Computed values

Compound, Space group, System, Method, Mean atomic volume [Å³/atom]
HfTi7Si8, Fmmm, +3% biaxial strain in the (100) plane, r2SCAN, 15.3
WMoO₆, Amm2, [010] axis strained uniaxially by +1.5%, PET-OMat-S (machine-learned potential), 14.5
Mg2AsI, R3m, -, PBEsol, 31.2
Pb₄SnSe₅, I4/mmm, under biaxial strain of -0.8% in the (001) plane, SevenNet-0 (machine-learned potential), 29.2
IrPd3, P-6m2, -, LDA, 14.1
LiBiI₄, Imma, under biaxial strain of +0.5% in the (001) plane, PET-OMat-S (machine-learned potential), 41.0
Pb3HfTi2O9, P-3m1, -, PBEsol, 12.7
TiGeO₄, Cmmm, under biaxial strain of +2% in the (100) plane, PBE, 10.6
ZrWMo2N4, P2/m, -1% biaxial strain in the (010) plane, PBEsol, 10.2
Fe₂CoIn, P4/mmm, -, PET-OMat-S (machine-learned potential), 13.6
RhNi, R3̄m, -, PBEsol, 12.2
Ti₄CN, I4̄m2, under biaxial strain of -0.5% in the (001) plane, PET-MAD-S 1.6 (machine-learned potential), 12.8